interface of CdTe0.5625S0.4375 with InSb0.75As0.25, coherently strained to (110)-oriented In0.5Ga0.5Sb; HSE06+SOC (remark: a layer has next to no gap; this method failed a lab check: barrier for electrons); conduction band step from CdTe0.5625S0.4375 to InSb0.75As0.25: -0.153 eV